First-principles data

- copper aluminum oxide CuAl2O4 in Fd-3m, substitutional beryllium on the copper site, on 1 of 4 sublattice sites: DFT-r2SCAN substitution energy -4.50 eV
- c-Zr3N4 in I-43d, substitutional potassium on the zirconium site, on 1 of 12 sublattice sites: DFT-HSE06 (remark: doubtful: it includes the strain energy of another functional's geometry) substitution energy 7.79 eV